First-principles data

When C4 Si3 V1 (P3m1, No. 156) is calculated with r²SCAN, the ΔHf is -0.2 eV/atom. We ran SCAN on Ta2ZrTiO8 (Pmm2) (remark: doubtful: it includes the strain energy of another functional's geometry) and found that its ΔHf is -3.1 eV/atom.